{"formula": "Ga2AlN3", "sg": "P63mc", "xc": "PW91", "remark": "doubtful: it includes the strain energy of another functional's geometry", "formation enthalpy [eV/atom]": -0.71}
{"formula": "VTe2", "case": "2D sheet", "xc": "PBE", "lowest optical phonon frequency at Γ (imaginary shown as negative) [cm-1]": 97.32}
{"formula": "Y2Mn2N3Cl3", "sg": "P-6m2", "xc": "LDA", "remark": "doubtful: it includes the strain energy of another functional's geometry", "formation enthalpy [eV/atom]": -1.21}
{"formula": "HfSn3O8", "sg": "Pmmm", "xc": "PBE", "harmonic average of the effective mass of holes over crystal directions [m_e]": 1.610}
{"formula": "SiGe", "sg": "P6_3mc", "case": "(0001) plane strained biaxially by -4.5%, remaining dimensions unchanged", "xc": "PBE0", "theoretical smallest valence-to-conduction band gap at the same k-point [eV]": 2.036}
{"formula": "Co3NiSiPb", "sg": "P3m1", "case": "-1.5% uniaxial strain along [0001]", "xc": "PBEsol", "remark": "doubtful", "total magnetic moment per atom [μB per atom]": 0.36}
{"formula": "WMoSe4", "sg": "P-6m2", "xc": "PET-MAD-S 1.6+D3(BJ) (machine-learned potential)", "V/N [Å³/atom]": 20.8}
{"formula": "RuCoNiSi6", "sg": "Imm2", "xc": "PET-OMat-S (machine-learned potential)", "V/N [Å³/atom]": 13.8}
{"formula": "spinel CoRh2O4", "xc": "PBEsol", "V/N [Å³/atom]": 10.7}
{"formula": "KAgCrF6", "sg": "Imma", "xc": "PBE+U", "theoretical gap between occupied and unoccupied bands at the sampled k-points (may overestimate the band gap, reported as 0 below 0.1 eV) [eV]": 0.00}
{"formula": "Al4As3Sb", "sg": "Cm", "case": "(010) plane strained biaxially by +1%", "xc": "PBEsol+D3", "electron effective mass [m_e]": 0.09}
{"formula": "marcasite RuP2", "case": "+3% strain along [100], no Poisson relaxation", "xc": "PBEsol", "remark": "without LO-TO splitting", "highest-frequency Γ mode without LO–TO splitting [cm-1]": 490}
{"formula": "Fe3Co7", "sg": "Amm2", "case": "(001) plane strained biaxially by -2%", "xc": "PBEsol", "remark": "doubtful", "total magnetic moment per atom [μB per atom]": 1.63}
{"formula": "ZrZn3", "sg": "Pm-3m", "xc": "PET-MAD-S 1.6 (machine-learned potential)", "formation enthalpy [eV/atom]": -0.32}
{"formula": "B2PN", "case": "2D sheet, +1.6% uniaxial strain along the shortest lattice vector", "xc": "WC", "theoretical smallest valence-to-conduction band gap at the same k-point [eV]": 2.110}
{"formula": "TaNbVN3", "sg": "P-6", "case": "(11-20) plane strained biaxially by +3%", "xc": "PBEsol", "V/N [Å³/atom]": 10.9}
{"formula": "BaFe2Cr2O8", "sg": "R-3", "xc": "r²SCAN", "total magnetic moment per atom [μB per atom]": 0.00}
{"formula": "RuV3O8", "sg": "Cmmm", "case": "under uniaxial strain of -0.5% in the [001] direction", "xc": "PBE", "remark": "doubtful", "total magnetic moment per atom [μB per atom]": 0.07}
{"formula": "1T-VCl2", "sg": "P-3m1", "xc": "rSCAN", "remark": "not the ground state", "total magnetic moment per atom [μB per atom]": 1.00}
{"formula": "hexagonal TiB2", "xc": "PBEsol", "ρ [g/cm^3]": 4.592, "mean nearest-neighbour (NN) spacing [angstrom]": 1.949, "a-axis lattice constant [angstrom]": 3.018, "c [angstrom]": 3.186, "average distance from the Ti site to its 12 nearest neighbors [angstrom]": 2.361, "measured": "density 4.51 g/cm³, a = 3.032, c = 3.222 Å (hexagonal)"}
{"formula": "TiRuO3", "sg": "R3c", "case": "at 2.5 GPa", "xc": "PW91", "electron effective mass [m_e]": 1.35}
{"formula": "wurtzite ZnO", "sg": "P63mc", "case": "+1.5% uniaxial strain along [11-20], other dimensions held", "xc": "PET-OMat-S+D3(BJ) (machine-learned potential)", "lowest optical phonon frequency at Γ (imaginary shown as negative) [cm-1]": 95.56}
{"formula": "CuAsPCl", "sg": "P3m1", "xc": "PBE+D3(BJ)", "bulk modulus B [GPa]": 49}
{"formula": "BaSrTi2O6", "sg": "Fm-3m", "case": "-1.2% biaxial strain in the (001) plane", "xc": "rigid-ion Morse (force field)", "V/N [Å³/atom]": 12.3}